1. cubic Ba2ScIrO6 (space group Fm-3m): r2SCAN B_0 164 GPa
2. monoclinic Be6Al6C3Se5S4 (space group P2): r2SCAN B_0 98 GPa
3. Hf3Al7Si2 (space group I-4m2): r2SCAN B_0 121 GPa
4. monoclinic Al2Si2O7 (space group P21/c): r2SCAN B_0 150 GPa